| Crystal | Symmetry | Theory | Remark | Energy of mixing from In3GaP3As and Al3GaP3As in the Cm structure [meV/atom] |
|---|---|---|---|---|
| triclinic Al3As2Ga2In3P6 | #1 | PBE+D3 | doubtful: it includes the strain energy of another functional's geometry | 2.836 |
| AlIn2GaP3As | P1 | DFT-PBEsol | - | 6.855 |